First-principles data

Crystal	Space group	Case	Method	Remark	Result
Zr2Ag3	I4/mmm	Nb atom occupying a Zr lattice site, 1 out of 10	r2SCAN meta-GGA	-	substitution energy 0.86 eV
Mo2CrIr5	Amm2	neutral Cr-on-Mo antisite defect (next to 2 Cr, 8 Ir and 2 Mo), 32-atom supercell, referenced to the pure elements	DFT (PBEsol)	-	formation energy 0.25 eV
MgSnO2	Aem2	neutral O interstitial, 32-atom cell, from the pure elements	DFT-LDA	doubtful: it includes the strain energy of another functional's geometry	formation energy -1.45 eV
NiSiP2	P3m1	(11-20) surface plane, 8.6 Å thick	r2SCAN meta-GGA	-	work function 5.13 eV
CrPd5Ru3	Imm2	-	AM05	doubtful: it includes the strain energy of another functional's geometry	energy of mixing from CrRu8 and CrPd8 in the I4/mmm structure 105.9 meV/atom
Cs2KMoBr6	Fm-3m	-	r2SCAN meta-GGA	-	electron effective mass 0.75 m_e
Pt2Se3Te	C2/m	sheet, 3 layers	r2SCAN+rVV10	-	mean distance to the nearest neighbour 2.538 Å; height between the outermost atoms 13.96 Å; mean spacing of the layers 5.439 Å
Hf2SnSe6	P-31m	2D slab, 2L	HSE12	-	calculated smallest direct gap 1.609 eV
AuBi2Sb	R-3m	(10-10) surface plane, 7.4 Å thick	HISS	doubtful	work function 4.35 eV
Pt2Au3Ag2	C2/m	-	EAM (force field)	-	shear modulus (Hill average) 34.96 GPa; Young's modulus (Hill average) 97.83 GPa; Poisson's ratio (Hill average) 0.399; longitudinal speed of sound in a polycrystal 3.443 km/s; transverse speed of sound in a polycrystal 1.410 km/s; elastic Debye temperature 188.0 K
ScMn6GaGe5	P-6m2	neutral Mn-on-Ge antisite defect (site 3 of 4), 39 atoms/cell	DFT (PBEsol)	-	density of states within about 0.4 eV of the Fermi level 0.819 states/eV per atom; spin polarisation near the Fermi level 30.14 %; net spin moment of the cell 30.57 μB; largest spin moment on one atom 2.493 μB
CuGeO3	-	neutral Cu vacancy in a sheet, 30-atom cell	DFT (PBEsol)	not the ground state	net spin moment of the cell 3 μB; largest spin moment on one atom 0.525 μB